{"formula": "interstitial hydrogen near the GeO2/Ge(110) heterointerface", "case": "amorphous GeO2 layer, 0.9 Å away from interface 2, bonded to 1 oxygen atom(s) when the charge is +1 and 1 when it is -1", "xc": "HSE06", "remark": "one site in one model; includes a wider rearrangement of the stack; the H stays a proton, with its electrons on the stack's own atoms; this method missed its lab check; includes rebonding", "total mass-weighted displacement, +1/-1 [amu^½ Å]": 16.3}
{"formula": "baddeleyite (O2Zr)", "case": "Fe substitutional on Zr, total magnetic moment 5 μB for q = -1 and 4 μB for q = -2", "xc": "HISS", "offset ΔQ of the potential energy curve minima for charge states -1 and -2 [amu^½ Å]": 1.59, "maximum displacement of any atom between the q = -1 and q = -2 geometries [Å]": 0.17}
{"formula": "α-quartz SiO2", "sg": "P3221", "case": "C on Si's site next to interstitial H, net spin 0 μB at charge +1 and 1 μB at charge 0, in a metastable form at charge 0", "xc": "HISS", "remark": "one charge is never the lowest (negative U)", "offset ΔQ of the potential energy curve minima for charge states +1 and 0 [amu^½ Å]": 3.12, "maximum displacement of any atom between the q = +1 and q = 0 geometries [Å]": 0.72}
{"formula": "zircon-type HfO4Si", "case": "Sn substitutional on Hf, total magnetic moment 1 μB for q = -1 and 0 μB for q = -2", "xc": "DD-r2SCAN", "remark": "one charge is never the lowest (negative U)", "offset ΔQ of the potential energy curve minima for charge states -1 and -2 [amu^½ Å]": 2.20, "maximum displacement of any atom between the q = -1 and q = -2 geometries [Å]": 0.12}
{"formula": "zinc-blende InP", "sg": "F-43m", "case": "As on In's site, net spin 1 μB at charge +1 and 0 μB at charge 0", "xc": "HSE06", "offset ΔQ of the potential energy curve minima for charge states +1 and 0 [amu^½ Å]": 1.68, "maximum displacement of any atom between the q = +1 and q = 0 geometries [Å]": 0.08}
{"formula": "alpha-GaN", "case": "pair made of a Be substitutional on Ga and a Mg substitutional on Ga, total magnetic moment 1 μB for q = +1 and 0 μB for q = 0", "xc": "HSE06", "remark": "one charge is never the lowest (negative U); the spin is unsure", "offset ΔQ of the potential energy curve minima for charge states +1 and 0 [amu^½ Å]": 2.01, "maximum displacement of any atom between the q = +1 and q = 0 geometries [Å]": 0.17}
{"formula": "bixbyite In2O3", "sg": "Ia-3", "case": "pair made of a Mo substitutional on In and an In vacancy, on In bonded to 6 O at 2.18 Å on average and In bonded to 6 O at 2.19 Å on average, magnetization 1 μB per cell at charge +1 and 0 μB per cell at charge 0", "xc": "r2SCAN", "remark": "one charge is never the lowest (negative U)", "offset ΔQ of the potential energy curve minima for charge states +1 and 0 [amu^½ Å]": 2.48, "maximum displacement of any atom between the q = +1 and q = 0 geometries [Å]": 0.16}
{"formula": "monoclinic HfO2", "sg": "P21/c", "case": "vacancy of O next to interstitial H, on the O site with 3 Hf neighbours at a mean 2.08 Å, net spin 1 μB at charge +2 and 0 μB at charge +1, in a metastable form at charge +1", "xc": "HSE06", "remark": "one charge is never the lowest (negative U); the pair isn't bound at some charges", "offset ΔQ of the potential energy curve minima for charge states +2 and +1 [amu^½ Å]": 3.37, "maximum displacement of any atom between the q = +2 and q = +1 geometries [Å]": 0.16}
{"formula": "hexagonal La2O3", "sg": "P-3m1", "case": "C on La's site, net spin 1 μB at charge +2 and 0 μB at charge +1", "xc": "r2SCAN", "remark": "the same atoms are lower as another defect", "offset ΔQ of the potential energy curve minima for charge states +2 and +1 [amu^½ Å]": 3.54, "maximum displacement of any atom between the q = +2 and q = +1 geometries [Å]": 0.25}
{"formula": "interstitial-type O defect near the boundary of non-crystalline HfO2 on non-crystalline In2O3", "case": "1.7 Å into the amorphous HfO2 from interface 2, bonded to 2 In + 1 O at charge +2, bonded to 2 Hf + 1 In at charge -2", "xc": "HSE06", "remark": "one site in one model; a metastable level; not converged with the cell's size; its depth differs with its charge; this method missed its lab check; includes rebonding", "total mass-weighted displacement, +2/+1 [amu^½ Å]": 20.6}
{"formula": "oxygen occupying an arsenic lattice site near the interface of Al2O3 on As-terminated In0.5Ga0.5As(001)", "case": "7.3 Å from interface 1 toward the In0.5Ga0.5As bulk, top As-terminated (001) In0.5Ga0.5As/Al2O3 boundary, bonds to 2 Ga + 2 In", "xc": "HSE06", "remark": "one site in one model; a metastable level; this method missed its lab check; includes rebonding", "total mass-weighted displacement, 0/-1 [amu^½ Å]": 13.2}
{"formula": "orthorhombic N2OSi2", "sg": "Cmc21", "case": "C substitutional on N, total magnetic moment 0 μB for q = +1 and 1 μB for q = 0", "xc": "HISS", "offset ΔQ of the potential energy curve minima for charge states +1 and 0 [amu^½ Å]": 1.22, "maximum displacement of any atom between the q = +1 and q = 0 geometries [Å]": 0.15}
{"formula": "4H-CSi", "sg": "P63mc", "case": "pair made of a Ti substitutional on Si and a Si vacancy, Si_h–Si_k site pair, M(q = -2) = 2 μ_B, M(q = -3) = 1 μ_B", "xc": "DD-r2SCAN", "offset ΔQ of the potential energy curve minima for charge states -2 and -3 [amu^½ Å]": 0.99, "maximum displacement of any atom between the q = -2 and q = -3 geometries [Å]": 0.08}
{"formula": "wurtzite ZnO", "sg": "P63mc", "case": "Cu on Zn's site next to a vacancy of O, net spin 1 μB at charge +2 and 0 μB at charge +1", "xc": "HSE06", "offset ΔQ of the potential energy curve minima for charge states +2 and +1 [amu^½ Å]": 2.62, "maximum displacement of any atom between the q = +2 and q = +1 geometries [Å]": 0.22}
{"formula": "zinc-blende AsGa", "sg": "F-43m", "case": "Pt at an interstitial site, total magnetic moment 1 μB for q = +1 and 0 μB for q = 0", "xc": "HISS", "offset ΔQ of the potential energy curve minima for charge states +1 and 0 [amu^½ Å]": 5.51, "maximum displacement of any atom between the q = +1 and q = 0 geometries [Å]": 0.30}
{"formula": "cubic Y2O3", "sg": "Ia-3", "case": "Si on Y's site, on the Y site with 6 O neighbours at a mean 2.28 Å, net spin 1 μB at charge 0 and 0 μB at charge -1, in a metastable form at charge -1", "xc": "HISS", "remark": "one charge is never the lowest (negative U)", "offset ΔQ of the potential energy curve minima for charge states 0 and -1 [amu^½ Å]": 2.48, "maximum displacement of any atom between the q = 0 and q = -1 geometries [Å]": 0.15}